DFT results

1. clean (100) surface of TiN, Mo(CO)6 adsorbed on a full inhibitor layer of benzaldehyde (bound by benzaldehyde → benzaldehyde*; 2.2 per nm²), 1.78 nm² supercell: transition-state theory on rev-vdW-DF2//r²SCAN+rVV10 (remark: not checked against measurements; its electronic state is in doubt; with estimated vibrations) base-10 logarithm of the rate constant for desorption of the intact molecule in s⁻¹ at 150 °C 11.8
2. bare W(110) surface, (cyclopentadienyl)tris(dimethylamido)hafnium adsorbed on a full inhibitor layer of ethanethiol (bound by EtSH → C2H5S* + ½ H2; 6.1 per nm²), 1.48 nm² supercell: transition-state theory on optB88-vdW//r²SCAN+rVV10 (remark: not checked against measurements; with estimated vibrations) base-10 logarithm of the rate constant for desorption of the intact molecule in s⁻¹ at 150 °C 11.6